Calculated properties

We ran r2SCAN meta-GGA on tetragonal Ru3Mo3Ni2 in P4mm, #99 and found that its mean atomic volume is 13.6 Å³/atom.

We ran PET-OMAD-S (machine-learned potential) on tetragonal Pb3CdSe4 in I4/mmm, #139 (external pressure of 6 GPa) and found that its mean atomic volume is 24.6 Å³/atom.